Calculated properties

| Compound | Space group | Case | Theory | Remark | Result |
|---|---|---|---|---|---|
| subsurface phosphorus occupying an interstitial position in Ti(0001) | - | P areal density 1.9 nm⁻², energetically preferred site between 2.15 and 4.3 Å deep | RPBE on rescaled rev-vdW-DF2 geometries | the same calculation in rev-vdW-DF2 missed its lab check on pure metals; magnetic, but relaxed without spin; a whole plane shifted sideways, so it may depend on the slab's size | absorption energy (P taken from gaseous PH3 minus 3/2 H2, negative if exothermic) -1.17 eV; energy relative to P on the surface 0.76 eV |
| InGaZnO4 (amorphous, 6.9 surface OH per nm²) | - | C atom (in C4H11O3Si; bonded to 3 H and C; one of 2 alike) of the adsorbed product of the step O-Si(OEt)3* + H2O → O-Si(OH)(OEt)2* + EtOH (earlier: Si(OEt)4 binds at O-H and loses OEt as EtOH), surface coverage 0.86 nm⁻² | r²SCAN ΔSCF on r²SCAN+rVV10 geometries | not checked against measurements; one small patch, and a learned potential made the glass; the surface is metastable, as it has a lower form; the product may have lower forms | core-level C 1s binding-energy shift (relative to C bonded to 3 H and C in gaseous Si(OEt)4) -1.28 eV; initial-state part of the C 1s shift (relative to C bonded to 3 H and C in gaseous Si(OEt)4) -0.29 eV; final-state (screening) part of the C 1s shift (relative to C bonded to 3 H and C in gaseous Si(OEt)4) -0.99 eV |
| aqueous-phase H3PO4 attack that cleaves the In–O bond of the In-silicate model cluster In(OH)2(H2O)-OSi(OH)3 | - | with 3 extra explicit water molecules and 1 M etchant, route where the new group first attaches to the metal | ωB97M-V/C-PCM//B3LYP-D4 | this method missed its lab check; the metal has fewer neighbors than in many solids, so may react far more easily than its film; the metal may hold too few waters; ωB97M-V's barriers on metals are below measured ones; forms with a further bridge, which can be much lower, were left out | Gibbs energy barrier at 25 °C (largest rise from the reactants or any minimum reached first) 36.1 kJ/mol; log10 of the Eyring rate per bond in s⁻¹ (25 °C, 1 mol/L of etchant) 6.5 |
| alpha-quartz GeO2 | P3121, No. 152 | vanadium-for-germanium substitution | DFT (r2SCAN) | - | Bader charge of the V atom (defect charge +1) 2.34 e; Bader charge of the V atom (defect charge 0) 2.17 e; Bader charge of the V atom (defect charge -1) 1.93 e |
| a-In-Ga-O (cation ratio In:Ga = 1:5) | - | Ga atom (bonded to 4 O; 3.15 Å from the defect) at an O vacancy with two H 3.9 and 4.1 Å away (charge 0; as two H on metals; the missing O was bonded to 3 Ga; the metals nearest to the vacant site are Ga at 2.1 Å, Ga at 2.1 Å, Ga at 2.8 Å, Ga at 2.9 Å and Ga at 2.9 Å) | DFT (r2SCAN) | such values missed their lab check; a learned potential made the glass; includes a lasting rearrangement of the glass | quadrupole coupling C_Q of ⁷¹Ga -16.8 MHz; field-gradient asymmetry η 0.32 |
| tetragonal SrTiO3 | I4/mcm | Hg on Ti's site, net spin 1 μB at charge +1 and 0 μB at charge 0, in a metastable form at charge +1 | hybrid DFT (HSE06) | one charge is never the lowest (negative U); depends on the cell's size; may include a distortion of the host itself; such values missed their lab check | emission width at 0 K (electron capture at charge +1) 0.47 eV |
| low-cristobalite SiO2(101) (single-silanol coverage: 4.9 nm⁻²) | - | band of the O-H stretch of OH bonded to Hf (one mode per cell) at the reacting site after the step Hf-O-H* + TiCl4 → Hf-O-TiCl3* + HCl (earlier: HfCl4 binds at O-H and loses Cl as HCl, then H2O replaces the grafted group's Cl with OH, releasing HCl (three times)), lateral cell size 1.6 nm² | DFT (PBEsol) | such values missed their lab check in r2SCAN+rVV10; the product may have lower forms | harmonic wavenumber 3754 cm-1 |
| W | Im-3m, No. 229 | ordered substitutional alloy with Cd occupying 1/16 of the W sites, neutral W15Cd supercell, space group Pm-3m, uniaxial tension along [100], transverse stresses relaxed | DFT (PBEsol) | - | true tensile stress (at 15% tensile strain) 21.6 GPa; true tensile stress (at 17.5% tensile strain) 21.1 GPa |
| dissociation of adsorbed CH3NH2 into adsorbed CH3NH and H on the Al/Ru-terminated RuAl(110) surface | - | - | optB88-vdW//rev-vdW-DF2 | the same calculation in rev-vdW-DF2 missed its lab check | activation barrier from the adsorbed reactant 1.13 eV; energy of the transition state relative to the gas-phase reactant -0.11 eV |
| gas-phase abstraction dicarbonyl(ethylcyclopentadienyl)rhodium + OH → Rh(cyclo[C(CHCH3)CHCHCHCH])(CO)2 + H2O | - | - | r²SCAN-D4//ωB97X-D3(BJ) | the same calculation in ωB97M-V missed its lab check on transition metals' reaction enthalpies | reaction enthalpy at 298 K -136.6 kJ/mol |
| monoclinic HfO2 | P21/c, No. 14 | oxygen divacancy, first O site 4-coordinate by Hf, mean 2.20 Å, second O site 3-coordinate by Hf, mean 2.08 Å, spin-only moments 1 μB (charge +1) and 0 μB (charge 0) | hybrid DFT (HSE06) | such values missed their lab check | relaxation energy (charge +1, from the geometry of charge 0) 0.79 eV; Huang Rhys factor (charge +1, from the geometry of charge 0) 26; effective phonon energy (charge +1, along the +1/0 configuration coordinate) 22 meV; relaxation energy (charge 0, from the geometry of charge +1) 0.76 eV; Huang Rhys factor (charge 0, from the geometry of charge +1) 26; effective phonon energy (charge 0, along the +1/0 configuration coordinate) 21 meV |
| grain-boundary diffusion of B in the Σ9 (114)[1-10] symmetric tilt boundary of bcc Mo | - | - | DFT (r2SCAN) | this method missed its lab check | segregation energy from its most stable site in bulk Mo (negative if bound) -3.45 eV |
| slab of Pca2_1 Hf0.5Zr0.5O2(111) in contact on both sides with the (111) surface of short-circuited platinum electrodes | - | 6 cation planes thick, ordered alloy, fcc Pt strained to fit the film, abrupt single-domain model, polarization counted from cubic fluorite, with 1/2 N added for each outermost cation at its top interface, polarized toward the top interface | TASK on r²SCAN+rVV10 geometries | not checked against measurements; an electrode reconstructed; an electrode reconstructed in the reference capacitor | shift of the top interface's electron barrier from the stoichiometric interface's -0.34 eV |
| P diffusion into the Si-terminated Mo3Si(110) surface | - | 1.5 phosphorus atoms nm⁻², surface to subsurface (depth ≤ 2.15 Å), most stable site in each region | rev-vdW-DF2 | not checked against measurements; the saddle leads to a state with a displaced host atom | overall barrier (without zero-point energy) 2.96 eV; zero-point correction to the barrier 0 eV; rate prefactor (300 °C) 1.6e+12 s⁻¹ |
| TaN | Fm-3m, No. 225 | isolated [100] wire in vacuum, 0.43 nm in diameter,, 6-atom Ta3N3 repeat unit, axial transport at 300 K | PBEsol on rescaled r²SCAN geometries | not checked against measurements | ballistic conductance (Fermi level shifted by -0.2 eV) 2.98 G₀; ballistic conductance (Fermi level shifted by -0.1 eV) 2.98 G₀; ballistic conductance (Fermi level shifted by +0.1 eV) 2.02 G₀; ballistic conductance (Fermi level shifted by +0.2 eV) 2.00 G₀ |
| SiHI2 on Si-terminated TaSi2(10-12) with 3.9 preadsorbed N(CH3)2 per nm² | - | simulation cell of 1.53 nm² in the surface plane | RPBE//rev-vdW-DF2 | the same calculation in rev-vdW-DF2 missed its lab check on clean surfaces; the layer rearranges into a higher form than its reference, and a lower one may exist | formation energy (against HI(g), SiH4(g) and H2(g)) 0.47 eV |
| monoclinic ZrO2 | - | aluminum-for-zirconium substitution neighboring a tantalum-for-zirconium substitution, lowest-energy structure taken separately for each charge | hybrid DFT (HSE06) | the supercell may bias an open shell's anisotropy; not checked against measurements | lowest principal value of the elastic dipole (positive if it expands the crystal) (charge -1, Fermi level at the valence band top) -22.1 eV; middle principal value of the elastic dipole (positive if it expands the crystal) (charge -1, Fermi level at the valence band top) -7.4 eV; highest principal value of the elastic dipole (positive if it expands the crystal) (charge -1, Fermi level at the valence band top) -4.7 eV |
| zinc-blende InP | F-43m | interstitial Au, charge +1, no free-carrier scattering | PBEsol (partly with r²SCAN force constants) + T-matrix and Boltzmann transport | the same calculation in r2SCAN missed its lab check on dopants that give free carriers; the defect's scattering is probably a little low; rough, as it's largely extrapolated to long waves; rough, as an atom is too loosely held to be harmonic | lattice thermal conductivity at 300 K (1e21 defects/cm³) 4.99 W/(m K) |
| Ru diffusion along the coincidence interface of Cu(111) with Ti(0001) | - | matched at 4:3 surface cells, rotated by 30°, Ti strained by -0.6% and -0.6% | DFT (PBEsol) | the same calculation in r2SCAN missed its lab check; an idealized interface; metastable, as the host can rebuild around the defect; the defect probably lies lower away from the interface | energy of the Ru interstitial or interstitialcy above the most stable state of Ru there 1.43 eV |
| AlN(10-10) with coadsorbed OH and H, one on each first-layer Al and N atom, respectively | - | surface O atom (bonded to Al, and to Al of the adsorbate; 0.1 Å below the adsorbate-free surface's top heavy atom) beside intact adsorbed AlCl3, surface coverage 1.08 nm⁻² | r²SCAN on r²SCAN+rVV10 geometries | the surface is metastable, as it has a lower form; a bond of the surface opens | Bader charge of O (ground state) -1.64 e; Bader charge of O (with the core hole, counting its charge) -0.91 e |
| a-Ga-Zn-O (cation ratio Ga:Zn = 1:1) | - | Zn atom (with a share of the trapped electrons; neighbours O at 1.95, 1.98 and 2.03 Å; nearest metal Zn at 2.48 Å; 2.08 Å from the defect) at an O vacancy (charge 0; the missing O was bonded to 1 Ga and 3 Zn; nearest metals Zn at 1.4 Å, Zn at 1.8 Å, Zn at 2.1 Å, Ga at 2.2 Å and Ga at 3.5 Å) | HSE06 on r²SCAN geometries | such values missed their lab check; a learned potential made the glass | quadrupole coupling C_Q of ⁶⁷Zn 23.2 MHz; field-gradient asymmetry η 0.63 |
| α-Al2O3 | R-3c | Zn on Al's site next to Zn on Al's site, charge -1, spin 1/2, about C1 symmetry, nucleus: O with 3 Al at 1.82 to 1.95 Å and 1 Zn at 2.15 Å, 2.78 Å from the atom with the most spin | r²SCAN on HSE06 geometries | HSE06, which gave the structure, may spread the hole too far | net spin on the atom (in its Voronoi cell) 0.076 electrons |
| aqueous cleavage of the Si-Sb bond of SiF3-SbH2 (a cluster model of antimony-doped silicon) by HF | - | microsolvated by 3 extra waters, 1 mol/L etchant, associative route | PBE0-D3(BJ)/SMD//B3LYP-D4 | this method missed its lab check | Gibbs energy of the product complex relative to the separated reactants (25 °C) -56.2 kJ/mol |
| hexagonal La2O3 | P-3m1 | Ni on La's site, net spin 5 μB at charge +2 and 4 μB at charge +1 | DD-r²SCAN | the same atoms are lower as another defect; the spin is unsure; such values missed their lab check | relaxation energy (charge +2, from the geometry of charge +1) 1.08 eV; relaxation energy (charge +1, from the geometry of charge +2) 1.32 eV |